{"compound": "RePt2", "space_group": "P63/mmc", "method": "DFT-r2SCAN", "ρ_calc [g cm⁻³]": 21.19, "cohesive energy (E_coh) [eV/atom]": 6.36, "electronic density of states at the Fermi level N(EF) [per eV per atom]": 1.03}
{"compound": "Au1 Br7 Te1", "space_group": "Cm, no. 8", "method": "r2SCAN+D4", "ρ_calc [g cm⁻³]": 4.20, "energy above the convex hull of competing phases [meV atom⁻¹]": 53}